First-principles data

With r2SCAN+rVV10, we obtain for Ag$_2$InGaTe$_2$Se$_2$ in C2, monoclinic an elastic modulus c$_{11}$ of 77.7 GPa, an elastic modulus c$_{12}$ of 44.1 GPa, an elastic modulus c$_{13}$ of 32.1 GPa, an elastic modulus c$_{22}$ of 58.7 GPa, an elastic modulus c$_{23}$ of 44.6 GPa and an elastic modulus c$_{33}$ of 74.4 GPa.